Computed values

| formula | functional | calculated minimum direct energy gap [eV] | calculated E_g (with SOC) [eV] | ρ [g/cm³] | energy above the convex hull of competing phases [meV atom⁻¹] | observed |
|---|---|---|---|---|---|---|
| ilmenite NbLiO₃ | r2SCANh | 5.33 | 5.33 | 4.44 | 33 | NbLiO3 (R3c): smallest direct gap 3.8 eV (single crystal, optical absorption), optical gap 3.72 eV (single crystal, nominally pure, congruent composition (Li-deficient), optical transmission edge), density 4.64 g/cm³ (298 K) |